Computed values

[G0W0 from r²SCAN + r²SCAN relaxation energies] Si2CN4 [Aea2], Mo on C's site (remark: less sure for a partly filled d or f shell; a charge may not be stable; an unsure finite-size correction; the carriers may be the host's own; the host's gap may be too narrow; not converged with the cell's size; not checked against measurements): (3−/4−) thermodynamic transition level above the valence band edge = 6.48 eV
[r²SCAN] hexagonal lanthanum(III) oxide, chromium at the lanthanum position, spin magnetic moments of 5 and 4 μB in charge states -2 and -3, respectively (remark: one charge is never the lowest (negative U); the spin is unsure; it has rearranged away from the named sites; this method missed its lab check): (2−/3−) thermodynamic transition level above the valence band edge = 4.02 eV, (2−/3−) thermodynamic transition level below the conduction band edge = 0.20 eV
[DD-RSH-CAM] magnesium zinc selenide (MgZn₇Se₈) [F4̄3m, cubic], boron at an interstitial site, ordered phase of the alloy (remark: a lower state may be missing; the guest may have taken a host atom's site; this method missed its lab check): (3+/+) thermodynamic transition level above the valence band edge = 1.53 eV, (3+/+) thermodynamic transition level below the conduction band edge = 1.67 eV
[DD-r²SCAN] hexagonal gallium(III) nitride, lithium at the gallium position complexed with silicon at the gallium position, most favourable atomic arrangement for each defect charge (remark: its two charges lie on unlike sites or axes; not checked against measurements): (+/0) thermodynamic transition level above the valence band edge = 0.51 eV, shift per unit pressure of the (+1/0) defect level measured from the valence band edge, ET − EV = -7 meV/GPa, ∂(E_CBM − ε(+1/0))/∂P = 45 meV/GPa
[r²SCAN with HSE06 band edges] paratellurite (tellurium dioxide), gold at an interstitial site (remark: a lower state may be missing; spin-orbit coupling matters here, and is left out; less sure for a partly filled d or f shell; the carriers may be the host's own; an unsure finite-size correction; a charge may not be stable; the host's gap may be too narrow): (3+/2+) thermodynamic transition level above the valence band edge = 1.05 eV, (3+/2+) thermodynamic transition level below the conduction band edge = 3.11 eV
[HISS] anatase (titania), bismuth at the titanium position, spin magnetic moments of 0 and 1 μB in charge states +1 and 0, respectively (remark: one charge is never the lowest (negative U); this method missed its lab check): (+/0) thermodynamic transition level above the valence band edge = 3.62 eV, donor ionization energy (+/0) = 0.85 eV
[r²SCAN] fluorite calcium fluoride, lanthanum at the calcium position, total magnetization (μB): 1 for q = 0, 0 for q = -1, metastable minimum for q = -1 (remark: one charge would lose its carrier to a band; this method missed its lab check): acceptor ionization energy (0/−) = 8.27 eV, (0/−) thermodynamic transition level below the conduction band edge = -0.24 eV
[rev-vdW-DF2] Nb on W's site beside F on S's site in free-standing monolayer 2H-WS2 (remark: such values missed their lab check): acceptor ionization energy (0/−) = 1.93 eV, (0/−) thermodynamic transition level below the conduction band edge = -0.07 eV, (0/-1) transition level referenced to vacuum = -4.00 eV